Computed values

We ran r²SCAN on In migration by the vacancy mechanism in ScAl [Pm-3m] (starting from In on Sc's site and a vacancy of Sc, whose lowest pair has In moved to Al's site) and found that its Bader charge on In in the most stable configuration is -1.16 e, its local magnetic moment on In in the most stable configuration is 0 μB, its ground-state relaxation volume is -10.5 Å³, its shortest In-Al distance in the lowest-energy state is 2.90 Å and its shortest In-Sc distance in the lowest-energy state is 2.92 Å. When the reaction Rh(acac)(cod)* → Rh(cyclo[CH2CH2CHCHCH2CHCHCH])(acac)* + H* on Rh(111) precovered with 5.1 O per nm² (1.57 nm² cell, acac: acetylacetonate, cod: 1,5-cyclooctadiene) is calculated with optB88-vdW//rev-vdW-DF2 (remark: the same calculation in rev-vdW-DF2 missed its lab check on clean surfaces' barriers; any barrier to entering the layer is left out), the transition-state energy relative to the gas-phase reactant is -0.90 eV. We ran B2GP-PLYP-D3(BJ)//ωB97X-D3(BJ) on the gas-phase dissociative ionization e⁻ + NbHEt4 → NbEt4 + H⁺ + 2 e⁻ (remark: not checked against measurements) and found that its thermodynamic energy threshold E_thr at 0 K is 15.92 eV. When interstitial H near the interface of orthorhombic Hf0.5Zr0.5O2(100) on amorphous Al2O3 (0.9 Å into the orthorhombic Hf0.5Zr0.5O2 from interface 2, bonded to 1 O at charge +1, bonded to 1 Al + 1 Hf + 1 Zr at charge -1) is calculated with HSE06 (remark: one site in one model; this method missed its lab check; includes rebonding), the mass-weighted distortion ΔQ (+1/-1) is 11.2 amu^½ Å. When vanadium substituting for Ga in gallium antimonide (net spin 2 μB at charge 0 and 3 μB at charge -1) is calculated with r²SCAN (remark: one charge would lose its carrier to a band; this method missed its lab check), the trap level E_t − E_v (-/0) is 0.51 eV and the trap depth E_c − E_t (-/0) is -0.08 eV. We ran binary-encounter-Bethe (BEB) theory on G0W0 levels//ωB97X-D3(BJ) on gaseous (SiH3)2O (name: disiloxane) (remark: not checked against measurements) and found that its total electron impact ionisation cross-section at 100 eV is 9.47 Å², its total electron impact ionisation cross-section at 200 eV is 7.34 Å², its total electron impact ionisation cross-section at 500 eV is 4.22 Å² and its total electron impact ionisation cross-section at 1000 eV is 2.53 Å². When the reaction O-Co(C5H5)* + H2O2 → O-Co(OOH)* + CpH (co-reactant's ligand exchange; following O-H* + CoCp2 → O-Co(C5H5)* + CpH; the grafted Co is bonded to one O and one OH of the surface) on alpha-cristobalite SiO2 (101) surface, single silanol coverage 4.9 /nm² (1.63 nm² cell) is calculated with RPBE//r²SCAN+rVV10 (remark: not checked against measurements; the reference surface isn't in its lowest form; the reference surface relaxed to a lower form; the surface rearranged as it relaxed), the E_ads of the unreacted molecule (negative = bound) is -0.62 eV, the reaction energy ΔE, separated reactants → separated products is 0.30 eV, the reaction energy to the adsorbed product state, referenced to the separated reactants, before desorption is -0.24 eV and the E_des (product) is 0.54 eV. When Mg on Al's site next to a vacancy of Al in wurtzite AlN [P63mc] (charge -1, spin 3/2, about Cs symmetry, nucleus: N with 3 Al at 1.86 to 1.89 Å, 3.49 Å from the atom with the most spin, mean of 2 alike) is calculated with DD-PBE0 on HSE06 geometries, the isotropic part of the nitrogen-14 hyperfine tensor is 9.81 MHz, the dipolar hyperfine coupling T of ¹⁴N (A∥ = A_iso + 2T) is 11.6 MHz, the quadrupolar coupling constant C_Q for nitrogen-14 is 5.08 MHz and the Voronoi spin population of the atom is 0.759 electrons.